Compound; Symmetry; Method; Spin polarization of the current (negative for minority spin) [%]
Ba4Pd3Si5; R3; GGA-PBEsol; 0.0